Relaxed structures from a DFT study of the gas-phase protolysis Ir(acac)(cod) + CH3CH(CH3)OH → Ir(CH3CH(CH3)O)(cod) + Hacac; Hacac: acetylacetone (enol), acac: acetylacetonate, cod: 1,5-cyclooctadiene

They can include metastable forms and fragments. Learned potentials proposed many of the starting structures.

A free molecule (11 C, 19 H, 1 Ir and 1 O atoms, singlet), relaxed in ωB97X-D3(BJ):
32
pbc="F F F"
Ir 0.046 0.207 -0.302
C -0.144 2.276 -1.512
H -0.158 2.521 -0.424
H -0.597 3.139 -2.021
H -0.863 1.438 -1.746
C 1.284 1.93 -1.971
H 1.256 1.753 -3.066
C 2.265 3.059 -1.681
H 2 3.978 -2.23
H 3.279 2.752 -1.98
H 2.281 3.28 -0.601
O 1.659 0.746 -1.308
C 0.615 -1.771 -0.262
H 1.405 -1.911 -1.01
C 1.003 -1.123 0.957
H 2.056 -0.823 1.027
C 0.297 -1.365 2.289
H -0.115 -2.385 2.309
H 1.036 -1.324 3.104
C -0.806 -0.32 2.533
H -1.6 -0.728 3.185
H -0.374 0.539 3.073
C -1.385 0.209 1.231
H -1.86 1.197 1.325
C -1.846 -0.615 0.161
H -2.628 -0.189 -0.48
C -1.841 -2.142 0.23
H -2.721 -2.537 -0.3
H -1.955 -2.468 1.276
C -0.559 -2.723 -0.39
H -0.721 -2.897 -1.466
H -0.308 -3.706 0.05

The reactants' complex (16 C, 27 H, 1 Ir and 3 O atoms, singlet), relaxed in ωB97X-D3(BJ):
47
pbc="F F F"
Ir 0.282 1.045 0.294
C -3.981 1.85 0.51
H -3.905 2.827 1.011
H -4.784 1.881 -0.238
H -4.229 1.105 1.282
C -2.641 1.5 -0.089
O -1.679 1.483 0.744
C -2.556 1.22 -1.466
H -3.483 1.271 -2.036
C -1.401 0.861 -2.174
C -1.497 0.524 -3.639
H -0.73 1.086 -4.193
H -1.272 -0.548 -3.759
H -2.49 0.736 -4.055
O -0.22 0.755 -1.685
C 2.247 1.428 -0.273
H 2.26 1.69 -1.339
C 2.112 0.046 0.032
H 2.046 -0.634 -0.827
C 2.643 -0.589 1.315
H 2.99 -1.611 1.098
H 3.532 -0.04 1.661
C 1.562 -0.632 2.41
H 2.017 -0.645 3.418
H 0.991 -1.57 2.317
C 0.57 0.51 2.282
H -0.41 0.312 2.735
C 0.921 1.877 2.108
H 0.177 2.614 2.434
C 2.364 2.373 2.077
H 2.998 1.712 2.688
H 2.421 3.364 2.554
C 2.891 2.461 0.635
H 2.648 3.453 0.222
H 3.993 2.373 0.606
C -1.448 -2.339 -0.108
H -2.284 -2.545 -0.796
H -1.641 -2.856 0.846
H -1.42 -1.258 0.098
C -0.131 -2.807 -0.723
H 0.689 -2.56 -0.019
C -0.113 -4.305 -0.987
H 0.846 -4.604 -1.436
H -0.92 -4.575 -1.688
H -0.257 -4.87 -0.053
O 0.117 -2.163 -1.973
H 0.174 -1.209 -1.819
